amorphous InGaZnO4, O atom (neighbours Ga at 1.84 Å (which has 4 O), Zn at 1.89 Å (3 O), Zn at 2.03 Å (4 O); 3.07 Å from the defect) at interstitial H (charge 0; as H on metal; nearest metals Zn at 1.7 Å, Zn at 1.7 Å, Ga at 3.1 Å, Ga at 3.2 Å and Zn at 3.4 Å) | r2SCAN (remark: a learned potential made the glass; the structure isn't a minimum in HSE06; this form is never the stable one in HSE06) | integrated s spin density within the atom's PAW sphere: 0.002 electrons | p-orbital spin population in the atom's PAW sphere: 0.079 electrons